{"compound": "Cd3SnS2Se2", "space_group": "#25", "method": "optB86b-vdW", "ΔHf [eV atom⁻¹]": -0.56}
{"compound": "Ba2MgN6C6O6", "space_group": "#148", "method": "r2SCAN meta-GGA", "ΔHf [eV atom⁻¹]": -1.38}
{"compound": "Ta3Cu4", "space_group": "I4/mmm", "method": "MACE-MPA-0 (machine-learned potential)", "ΔHf [eV atom⁻¹]": 0.06}
{"compound": "lithium gallium selenide", "space_group": "#129", "system": "Pccm order with 0% unlike pairs", "method": "r²SCAN+D3(BJ)", "ΔHf [eV atom⁻¹]": -0.60}
{"compound": "Sn2Si6C7Ge", "space_group": "R3m", "method": "r2SCAN meta-GGA", "ΔHf [eV atom⁻¹]": 0.23}
{"compound": "L12 Ni3Fe", "method": "r²SCAN-L", "ΔHf [eV atom⁻¹]": -0.09}
{"compound": "Y3Pt2Ni3", "space_group": "#189", "method": "TPSS", "remark": "doubtful: it includes the strain energy of another functional's geometry", "ΔHf [eV atom⁻¹]": -0.67}
{"compound": "TaRh", "space_group": "P21/m", "method": "BEEF-vdW", "ΔHf [eV atom⁻¹]": -0.44}
{"compound": "TaW2S2Se4", "space_group": "#156", "method": "r²SCAN+D3(BJ)", "ΔHf [eV atom⁻¹]": -0.82}
{"compound": "ordered CdS0.25Se0.75", "space_group": "#123", "method": "PET-OMAD-S (machine-learned potential)", "ΔHf [eV atom⁻¹]": -0.48}
{"compound": "ZrTi3Pd4In2Sb2", "space_group": "C2", "method": "HSE06 hybrid DFT", "ΔHf [eV atom⁻¹]": -0.72}
{"compound": "Rh3Sn4", "space_group": "#166", "method": "DFT-LDA", "remark": "doubtful: it includes the strain energy of another functional's geometry", "ΔHf [eV atom⁻¹]": -0.37}
{"compound": "Co2WGe2", "space_group": "#139", "method": "RPA@PBEsol", "remark": "doubtful: it includes the strain energy of another functional's geometry", "ΔHf [eV atom⁻¹]": 0.33}
{"compound": "Hf2SnS4Se2", "space_group": "P-3m1", "method": "HSE06+D3(BJ)", "remark": "doubtful: it includes the strain energy of another functional's geometry", "ΔHf [eV atom⁻¹]": -1.37}
{"compound": "Sc4CoCu2Ga", "space_group": "R-3m", "method": "DFT (PBEsol)", "ΔHf [eV atom⁻¹]": -0.41}
{"compound": "ScW5", "space_group": "#12", "method": "HSE06 hybrid DFT", "ΔHf [eV atom⁻¹]": 0.17}
{"compound": "Cu2PbSnSeTe3", "space_group": "#40", "method": "HSE06 hybrid DFT", "remark": "doubtful: it includes the strain energy of another functional's geometry", "ΔHf [eV atom⁻¹]": -0.27}
{"compound": "Zr5Si4", "space_group": "R-3m", "method": "DFT (PBEsol)", "ΔHf [eV atom⁻¹]": -0.63, "observed": "Zr5Si4 (P41212): formation enthalpy = -195.3 kcal/mol (298 K)"}
{"compound": "Sr2HgGe", "space_group": "#123", "system": "P4/mmm order with 67% unlike pairs", "method": "DFT-LDA", "ΔHf [eV atom⁻¹]": -0.61}
{"compound": "Ti5Ir", "space_group": "#65", "method": "r2SCAN meta-GGA", "ΔHf [eV atom⁻¹]": -0.36}
{"compound": "Hf2NbVN4", "space_group": "#2", "system": "P-1 order with 60% unlike pairs", "method": "r2SCAN meta-GGA", "ΔHf [eV atom⁻¹]": -1.55}
{"compound": "ScPt5In2", "space_group": "I4/mmm", "method": "PET-OMAD-S (machine-learned potential)", "ΔHf [eV atom⁻¹]": -0.69}
{"compound": "Ca3AsClBr2", "space_group": "#123", "method": "DFT-LDA", "remark": "doubtful: it includes the strain energy of another functional's geometry", "ΔHf [eV atom⁻¹]": -2.06}
{"compound": "GdAg2In", "space_group": "#221", "method": "HSE06 hybrid DFT", "remark": "doubtful: it includes the strain energy of another functional's geometry", "ΔHf [eV atom⁻¹]": -0.20}